Calculated properties

formula, case, functional, remark, carbon–carbon distance in the transition structure (bond being broken) [Å], "absolute value of the transition-state imaginary frequency, frozen slab [cm-1]", q_Bader(ads) at the TS [e], zero-point energy correction to the forward activation energy [eV]
surface reaction CCCC_ads → CCC_ads + C_ads over Ir(111), -, rev-vdW-DF2, -, 2.05, 394, -1.04, -0.08
CCHCO* → CHC* + CO* on Ni(111), -, rev-vdW-DF2, -, 1.74, 386, -0.84, -0.07
CHCC* → CH* + C2* on Ru(0001), -, rev-vdW-DF2, -, 2.40, 201, -1.25, -0.05
the reaction C2H4* → 2 CH2* on Si/Ti-terminated C54-TiSi2(131) (axes a < b < c), -, rev-vdW-DF2, -, 2.16, 378, -1.66, -0.12
the reaction C2H5* → CH3* + CH2* on Si-terminated CoSi2(111), -, rev-vdW-DF2, -, 2.09, 469, -0.68, -0.08
CH2CH(O)CHCH* → CH2CHO* + C2H2* on Mo(110), -, rev-vdW-DF2, "the barrier may be too low, as DFT didn't follow the whole path", 2.04, 179, -1.95, -0.03
the reaction star-C4* → CCC* + C* on Si-terminated PtSi(011) (axes b < a < c), star-C4: three bare carbon atoms around a fourth, rev-vdW-DF2, the surface itself rearranges, 2.18, 339, -3.39, -0.05
the reaction (Cp)* → CHCHCHCHCH* on Si-terminated NbSi2(10-12), -, rev-vdW-DF2, -, 2.03, 412, -1.48, -0.09